wurtzite AlN, Al-site Mg next to Al-site Zr, charge -1, spin 1/2, about Cs symmetry, nucleus: Al with 4 N at 1.86 to 1.91 Å, 3.3 Å from the atom with the most spin, mean of 2 alike
functional: PBEsol on HSE06 geometries
quadrupole coupling eQVzz/h of ²⁷Al: -3.02 MHz
net spin on the atom (in its Voronoi cell): 0.014 electrons

α-Al2O3, Al-site Y next to an O monovacancy, charge +1, spin 1/2, about C1 symmetry, nucleus: Al with 5 O at 1.82 to 1.95 Å, with the most spin
functional: DD-PBE0 on HSE06 geometries
quadrupole coupling eQVzz/h of ²⁷Al: 3.67 MHz
net spin on the atom (in its Voronoi cell): 0.245 electrons